Simulation summary

[HSE06] orthorhombic Rh₃CuZn₂ (Cmmm, orthorhombic), (010) face, 12.6 Å slab: theoretical Eg = 0.00 eV
[PBEsol] β-ferrous sulfate, Al atom occupying a Fe lattice site, substituted fraction x = 1/8: total spin moment per cell = 27 Bohr magnetons, largest local spin magnetic moment μ_spin = 3.397 Bohr magnetons
[PET-OMat-S (machine-learned potential)] tetragonal Ti₂NbZn (P4/mmm, tetragonal), vanadium atom occupying a Nb lattice site, substituted fraction x = 1/8: substitutional energy = 0.27 eV
[PET-OMAD-S+D3(BJ) (machine-learned potential)] Sc3ZnN (R-3c) (remark: without LO-TO splitting): highest optical phonon frequency at Γ = 520 cm⁻¹